Calculated properties

formula & space group & theory & result \\
\hline
anti-Ruddlesden-Popper Ca$_{4}$OSb$_{2}$ & No. 139 & r2SCAN & density 3.90 g/cm³; energy above competing phases -86 meV/atom; cohesive energy 4.18 eV/atom \\
LiBeN & P4/nmm & r2SCAN & density 2.32 g/cm³; energy above competing phases 31 meV/atom; cohesive energy 4.36 eV/atom \\
CoFeO(PO4) & Pnma & r2SCAN+U & density 4.27 g/cm³; energy above competing phases -10 meV/atom \\
C$_{2}$SSnTi$_{4}$ & No. 187 & r2SCAN & density 5.56 g/cm³; energy above competing phases -1 meV/atom; cohesive energy 6.14 eV/atom; states at Fermi level 0.45 per eV per atom \\